According to PBEsol+D3, the cesium copper aluminum fluoride CsCuAlF6 (C2, #5) has a largest spin moment on one atom of 0.725 μB.